Simulation summary

TiCrMn [Amm2]
functional: r²SCAN
energy of formation: -0.01 eV/atom

Cu$_2$CdGeTe$_2$Se$_2$ [C2]
functional: r²SCAN
energy of formation: -0.32 eV/atom

AgGa$_2$Te$_3$I [P1]
functional: r²SCAN
energy of formation: -0.37 eV/atom

NdP5 [P21/m]
functional: r²SCAN
energy of formation: -0.66 eV/atom